{"formula": "Mg impurity at the Sigma 3 (112) symmetric tilt boundary about [1-10] in bcc Mo", "case": "A = 0.73 nm² per solute", "xc": "r²SCAN", "remark": "only its sign was checked against measurements", "Rice-Wang strengthening energy per solute atom (positive = strengthening, negative = embrittling), solute in its most stable site on either fracture surface [eV]": -1.56, "areal change in separation energy caused by the solute, for the most favorable site on either fracture surface [J/m^2]": -0.34}
{"formula": "bare tungsten(110)", "case": "reaction [CHO2]* + HfCl4 → Cl* + [CHO2]HfCl3* at a full inhibitor layer of HCOOH (bound by HCOOH → CHO2* + ½ H2; 7.4 per nm²), surface cell area 1.48 nm², p = 10 Pa", "xc": "transition-state theory on rev-vdW-DF2//r2SCAN+rVV10", "remark": "not checked against measurements; from a constrained structure, not a true saddle; the product can fall back, so it assumes a further step that takes 1 s; with estimated vibrations", "log10 of the site-normalised net rate (s⁻¹) at 150 °C, parallel reactions not considered": -23.1, "log10 of the site-normalised net rate (s⁻¹) at 250 °C, parallel reactions not considered": -19.7, "log10 of the site-normalised net rate (s⁻¹) at 350 °C, parallel reactions not considered": -18.7}
{"formula": "dissociative (e,2e) ionization of gas-phase HONO to OH⁺ and neutral NO", "case": "parent molecule: nitrous acid", "xc": "PBE0-D3(BJ)//ωB97X-D3(BJ)", "Eth (thermochemical, 0 K) [eV]": 15.05}
{"formula": "bare Cu(111)", "case": "reaction Hf(NMe2)4 → Hf(NMe2)3* + NMe2* (Hf(NMe2)4 = tetrakis(dimethylamido)hafnium) at a full inhibitor layer of butyl(dimethylamino)dimethylsilane (bound by SiMe2(nBu)(NMe2) → SiC8H20N* + ½ H2; 1.3 per nm²), 1.48 nm² cell", "xc": "r2SCAN+rVV10", "remark": "an unconfirmed saddle; the inhibitors move aside, over an unknown barrier", "Bader net atomic charge of the reacting Hf at the saddle point [e]": 2.27, "Bader net atomic charge of the reacting N at the saddle point [e]": -1.15}
{"formula": "the reaction SiFI3* → SiFI2* + I* on Si-terminated Mo3Si(110)", "xc": "harmonic transition-state theory on rev-vdW-DF2", "remark": "this method missed its lab check on barriers; the barrier may be too low, as DFT didn't follow the whole path", "log10 kf(200 °C) in s⁻¹": 10.9, "log10 kf(300 °C) in s⁻¹": 11.2, "log10 kf(400 °C) in s⁻¹": 11.4, "log10 of the reverse rate constant in s⁻¹ at 300 °C, per site at unit coverages": 6.1, "reactive sticking coefficient at 300 °C (log10)": 0.0}
{"formula": "the reaction SiH4* + Cl* → SiH3* + HCl* on Si-terminated C54-TiSi2(111) precovered with 7.3 Cl per nm²", "case": "1.36 nm² cell", "xc": "harmonic transition-state theory on rev-vdW-DF2", "remark": "this method missed its lab check on clean surfaces' barriers; the surface itself rearranges; the layer rearranges into a lower form than its reference; an adsorbed state may be short-lived; the layer has a lower arrangement that the search missed; the layer rearranges into a higher form than its reference, and a lower one may exist; may include a further rebuilding of the surface; a lower path may have been missed", "log10(kf/s⁻¹) at 200 °C, per site at unit coverages": -4.6, "log10(kf/s⁻¹) at 300 °C, per site at unit coverages": -2.0, "log10(kf/s⁻¹) at 400 °C, per site at unit coverages": -0.1, "log10 of the reverse rate constant in s⁻¹ at 300 °C, per site at unit coverages": 2.9}
{"formula": "c-BN", "case": "Taᵢ defect", "xc": "DD-RSH-CAM", "remark": "a lower state may be missing; the guest may have taken a host atom's site; a further charge may be stable; this method missed its lab check", "highest thermodynamically stable charge state [e]": 5}
{"formula": "gaseous BH(OH2)⁻", "case": "doublet, in loosely held pieces, anion of: aquahydridoboron", "xc": "ωB97X-D3(BJ)", "remark": "more diffuse functions might bind the anion more", "stockholder (Hirshfeld) charge on B [e]": -0.34, "integrated spin density on the B atom (Hirshfeld partitioning)": 0.75}
{"formula": "In₂O₃ (Ia-3) doped on In sites at an atomic ratio W/(W + In) = 6.25% (1.9×10²¹ cm⁻³)", "case": "uncharged dopants in a regular array, each next to 6 oxygen atoms, r2SCAN lattice as before doping, point symmetry 2 at the dopant, SOC ignored", "xc": "HSE06 on r2SCAN geometries", "remark": "this method missed its lab check; another form is close in energy, and other methods may prefer it", "shift of the absorption onset to higher energy on filling the rigid bands of the undoped host with as many electrons [eV]": 1.735, "optical mass m_opt of the unperturbed host bands filled to the same electron concentration [m_0]": 0.440, "unscreened plasmon energy of the undoped host at matched electron density in the rigid-band approximation (RBA) [eV]": 2.45}
{"formula": "an adlayer of Cp on Si-terminated HfSi(210) (axes b < c < a)", "case": "2.14 nm² cell", "xc": "rev-vdW-DF2", "remark": "not checked against measurements; a forced packing, past saturation", "adsorbate formation energy averaged over the layer, 4.7 nm⁻², with chemical potentials set by CH₄(g) and H₂(g) [eV]": 5.57}
{"formula": "TS of the oxidative addition RhCl(PF₃)(g) + H₂O(g) → RhH(OH)Cl(PF₃)(g)", "case": "triplet PES", "xc": "ωB97X-D3(BJ)", "breaking O–H bond length [Å]": 1.61, "MBO of the breaking O–H bond": 0.21, "d(Rh–O) of the forming bond [Å]": 2.02, "MBO(Rh···O) for the bond being formed": 0.73, "d(Rh–H) of the forming bond [Å]": 1.53, "MBO(Rh···H) for the bond being formed": 0.74}
{"formula": "CHCHCHCHCH adsorbed on Ru(0001)", "xc": "optB88-vdW//rev-vdW-DF2", "remark": "the same calculation in rev-vdW-DF2 missed its lab check", "energy of formation from CH₄(g) and H₂(g) [eV]": 3.71}
{"formula": "β-Si₃N₄", "case": "Hᵢ–Ti_Si complex, charge 0, spin 1/2, about Cs symmetry, nucleus: Ti with 5 N at 1.91 to 2.54 Å and 1 H at 2.32 Å, part of the defect and with the most spin", "xc": "PBEsol on HSE06 geometries", "remark": "not checked against measurements", "CQ(⁴⁷Ti) [MHz]": 54.6}
{"formula": "amorphous HfO₂ with 6.7 OH/nm²", "case": "reaction BuSH → SBu* + H* (by S-H scission; BuSH = butanethiol), surface cell area 1.19 nm², p = 10 Pa", "xc": "transition-state theory on optB88-vdW//r2SCAN+rVV10", "remark": "r2SCAN+rVV10 missed its lab check on sticking probabilities; one patch of a glass that a learned potential made; with estimated vibrations", "log10 of the first-order rate constant for reaction of the adsorbed species, in s⁻¹, at 250 °C": 10.2}
{"formula": "gas-phase reaction AlMe2(CF3) → AlMe2 + CF3", "xc": "a collision-limit estimate on CCSD(T)//PBE0-D3(BJ)", "remark": "not checked against measurements", "log10 of the upper limit to the high-pressure-limit rate constant (s⁻¹) at 200 °C": -20.1, "log10 of the upper limit to the high-pressure-limit rate constant (s⁻¹) at 300 °C": -13.5, "log10 of the upper limit to the high-pressure-limit rate constant (s⁻¹) at 400 °C": -8.8}
{"formula": "organosilicate glass (SiCOH) with CH2 as a quarter of its bridges (modelled as Si32C16O48H32)", "case": "one Ne atom, at one cell's lowest site, centred 2.53 Å from the nearest atom of the undisturbed glass, closest contact Ne to H 2.58 Å, at rest", "xc": "r2SCAN+rVV10", "remark": "the glass is a bond-switching model", "highest harmonic frequency of the guest (host atoms fixed) [cm-1]": 70, "harmonic vibrational frequency of the guest's 2nd highest mode with the glass atoms frozen [cm-1]": 50, "3rd highest harmonic vibrational wavenumber of the guest in the rigid glass [cm-1]": 40}